Calculated properties

formula; system; method; remark; result
hydroxylated (-111) surface of monoclinic HfO2 with 2.3 terminal and 2.3 bridging OH groups per nm²; "surface O atom (bonded to H and Hf, and to Si of the adsorbate; 0.3 Å above the adsorbate-free surface's top heavy atom) beside intact adsorbed SiMeCl3, coverage 0.76 × 10¹⁴ cm⁻²"; HSE06 ΔSCF on r2SCAN+rVV10 geometries; "its lab check passed, but had no case like this; at best metastable, as a reacted form is lower"; "core-level O 1s binding energy (from the vacuum level of the adsorbate-free surface, calibrated to one measured line) 538.21 eV; core-level O 1s binding-energy shift (relative to the substrate's own line) 3.01 eV"
zinc-blende silicon carbide; pair made of P incorporated on the Si sublattice and the Si vacancy, 3C polytype, charge -1, Cs symmetry, local vibrational mode: the 2nd highest of 3, mostly of atoms other than the defect's P, in a phonon gap; RPBE at r2SCAN's lattice; its lab check passed, but had no case like this; harmonic wavenumber 719 cm-1
tetragonal perovskite barium titanium oxide; Al incorporated on the Ti sublattice; DD-RSH-CAM; "the perfect host is probably unstable at 0 K; this method missed its lab check"; "transition level above valence band (+1/-1) 1.33 eV; transition level below conduction band (+1/-1) 2.99 eV"
Si(111):H (one H per top Si atom) after exchange of 5.2 H per nm² for Br; one impact of a neutral 25 eV Ar atom, impinging normally, impact parameters 0.73 Å (Br, 2.2 Å above the top) and 0.72 Å (Si, at the top), slab 0 K, depth below the host's uppermost atom, negative if above; r2SCAN molecular dynamics; one trajectory, not a mean; "distance from the projectile to its nearest atom (at 1.2 fs) 3.85 Å; distance from the projectile to its nearest atom (at 7.1 fs) 3.22 Å; distance from the projectile to its nearest atom (at 13 fs) 2.59 Å; distance from the projectile to its nearest atom (at 19 fs) 2.01 Å; distance from the projectile to its nearest atom (at 26.9 fs) 1.64 Å; distance from the projectile to its nearest atom (at 28.5 fs) 1.66 Å"